PBEsol run on CoAl (cobalt monoaluminide) (#166), (10-10) surface plane, 4.7 Å film finished: net moment = 0.4 μB/atom
SCAN run on W3Fe (#225) finished: net moment = 0.5 μB/atom
RPBE run on α-elemental iron, (001) surface plane, 11.3 Å film finished: net moment = 2.6 μB/atom
PBE run on rhombohedral lanthanum iron oxide finished: net moment = 0.7 μB/atom; vs measured: LaFeO3 (orthorhombic perovskite, Pnma): saturation moment per atom 0.0088 μB (single crystal, in a saturating field, weak ferromagnetic moment of canted antiferromagnet, bulk)
PBEsol run on AlCuCoMn (#99), (110) surface plane, 8.3 Å film (remark: not the ground state) finished: net moment = 1.1 μB/atom
rev-vdW-DF2 run on FeOCl (iron(III) oxychloride) (#59) finished: net moment = 1.3 μB/atom
WC run on VTiP4O14 (#1) finished: net moment = 0.1 μB/atom
PBEsol run on NiMn2O3 (#164) finished: net moment = 1.7 μB/atom
optB88-vdW run on tetragonal ferrous telluride (#129), ultrathin sheet, 1 layer finished: net moment = 1.0 μB/atom
PW91 run on FeTiSb, (110) surface slab, about 8 Å thick finished: net moment = 0.3 μB/atom
BLYP run on rhombohedral bismuth iron oxide (#161) (remark: not the ground state) finished: net moment = 0.7 μB/atom; vs measured: BiFeO3 (perovskite): saturation moment per atom 0.01 μB (in a saturating field, 5 K, weak ferromagnetism of canted antiferromagnet, epitaxial film, SQUID magnetometry)
r2SCAN run on TiPS3 (R-3), sheet, 1 layer (remark: doubtful) finished: net moment = 0.2 μB/atom
PBEsol run on Cu3Au-type Ni3Pt finished: net moment = 0.6 μB/atom; vs measured: saturation moment per atom 0.415 μB (Cu3Au type, 0 K, ordered state)
r2SCAN run on CuNi3 (Pm-3m) (remark: doubtful) finished: net moment = 0.4 μB/atom
revPBE run on cubic potassium hexafluorochromate(IV) (#225) finished: net moment = 0.2 μB/atom
AM05 run on CuPt, (11-20) surface slab, about 10 Å thick ({110} on the underlying cubic axes), with Ni for the outermost Cu finished: net moment = 0.1 μB/atom